initially clean Si(100)-p(2×2) (asymmetric dimers) with 6.8 F/nm² added, recoil ejection of SiF from the surface, kick along the outward normal to the group SiF as a whole, which has 3 Si-Si bonds to the surface and whose Si lies 1.51 Å below the highest atom, 1.18 nm² cell at 0 K, one trajectory after a recoil of 8.498 eV / r2SCAN molecular dynamics / force pulling the SiF back (at 9 fs) 3.49 eV/Å / force pulling the SiF back (at 18.84 fs) 4.63 eV/Å / force pulling the SiF back (at 30.67 fs) 2.26 eV/Å / force pulling the SiF back (at 45.37 fs) 1.17 eV/Å / force pulling the SiF back (at 61.06 fs) 1.08 eV/Å / force pulling the SiF back (at 80.8 fs) 0.95 eV/Å